PET-MAD-S 1.6+D3(BJ) (machine-learned potential) predicts that triclinic InHSe [No. 2] has a lowest optical phonon at the zone centre (negative if imaginary) of 37.09 cm⁻¹.

PET-OMat-S (machine-learned potential) gives orthorhombic Pb4Ir2Pt2C3N [No. 69] a lowest optical phonon at the zone centre (negative if imaginary) of -44.75 cm⁻¹.

rVV10 gives 1T-SiTe2 [P-3m1] (-1.2% biaxial strain in the (0001) plane) a lowest optical phonon at the zone centre (negative if imaginary) of 78.13 cm⁻¹.

PET-OMat-S (machine-learned potential) predicts that orthorhombic In4GaAsSb4 [No. 44] (-1.2% equibiaxial strain in (001)) has a lowest optical phonon at the zone centre (negative if imaginary) of 33.45 cm⁻¹.

DFT (PBEsol) predicts that tetragonal V4CrMn [No. 123] has a lowest optical phonon at the zone centre (negative if imaginary) of 90.90 cm⁻¹.

DFT (PBEsol) gives tetragonal Pt2RhAl [No. 123] a lowest optical phonon at the zone centre (negative if imaginary) of 98.70 cm⁻¹.

DFT (PBEsol) gives BeCd3S2Se2 [R3m] (+1% biaxial strain in the (10-10) plane) a lowest optical phonon at the zone centre (negative if imaginary) of 29.84 cm⁻¹.

hybrid DFT (HSE06) gives AgCu5 [P4/mmm] (-1.5% uniaxial strain along [110]) a lowest optical phonon at the zone centre (negative if imaginary) of 69.01 cm⁻¹.

DFT (PBEsol) gives anatase-type ZrO2 [No. 141] (at 4 gigapascals) a lowest optical phonon at the zone centre (negative if imaginary) of 112.9 cm⁻¹.

DFT (PBEsol) predicts that tetragonal HgCu4 [No. 87] (-2% uniaxial deformation along [110]) has a lowest optical phonon at the zone centre (negative if imaginary) of 108.3 cm⁻¹.

HISS gives cubic TaRuNiAl [No. 216] a lowest optical phonon at the zone centre (negative if imaginary) of 149.2 cm⁻¹.

hybrid DFT (HSE06) predicts that infinite-layer LaNiO2 (-3% (100) biaxial strain, out-of-plane dimension fixed) (remark: doubtful) has a lowest optical phonon at the zone centre (negative if imaginary) of -94.82 cm⁻¹.

PBEsol+D3(BJ) predicts that orthorhombic Na2AgCl3 [No. 71] has a lowest optical phonon at the zone centre (negative if imaginary) of 54.52 cm⁻¹.

PET-OMAD-S (machine-learned potential) gives hexagonal MgMoN2 [No. 194] (+1.5% equibiaxial strain in (10-10)) a lowest optical phonon at the zone centre (negative if imaginary) of 115.1 cm⁻¹.

MACE-MPA-0 (machine-learned potential) predicts that rhombohedral CdB2SiO6 [No. 148] has a lowest optical phonon at the zone centre (negative if imaginary) of 146.6 cm⁻¹.

DFT (LDA) predicts that cubic NbPtGa [No. 216] has a lowest optical phonon at the zone centre (negative if imaginary) of 196.8 cm⁻¹.